Calculated properties

HSE06+D3 run on SnW2O8 [P-3m1] finished: density = 5.692 g/cm³, mean distance to the nearest neighbour = 1.785 Å, lattice constant a = 5.794 Å, lattice constant c = 6.164 Å, mean distance from the Sn site to its 6 nearest neighbours = 2.023 Å
r2SCAN meta-GGA run on NbV3Ge8 [Immm] finished: density = 7.651 g/cm³, mean distance to the nearest neighbour = 2.658 Å, lattice constant a = 4.663 Å, lattice constant b = 8.266 Å, lattice constant c = 9.312 Å, mean distance from the Nb site to its 10 nearest neighbours = 2.734 Å
r2SCAN meta-GGA run on Ag4Bi [C2/m] finished: density = 10.70 g/cm³, mean distance to the nearest neighbour = 2.932 Å, lattice constant a = 9.608 Å, lattice constant b = 4.229 Å, lattice constant c = 6.835 Å, β of the conventional cell = 134.3 °
rVV10 run on ordered TiS0.5Se1.5 [Cm] finished: density = 4.572 g/cm³, mean distance to the nearest neighbour = 2.554 Å